Simulation summary

formula  space group  theory  result
K5HF4  C2/m  r²SCAN  theoretical lowest direct bandgap 5.08 eV
intermetallic LaYRu  P-62m  r²SCAN  DOS at the Fermi level 0.71 per eV per atom
Sc2Au2GeSi  Pm  r²SCAN  n(Ge 4p) per atom summed over filled states 3.4; occupied Ge 4p band centre relative to the VBM -2.92 eV; n(Si 3p) per atom summed over filled states 3.3; occupied Si 3p band centre relative to the VBM -3.04 eV
K2TlGaI4 (potassium thallium gallium iodide)  P2/m  r2SCAN+rVV10  occupied Ga 4s band centre relative to the VBM -3.11 eV; n(Ga 4p) per atom summed over filled states 1.0; n(I 5p) per atom summed over filled states 5.5; occupied I 5p band centre relative to the VBM -1.36 eV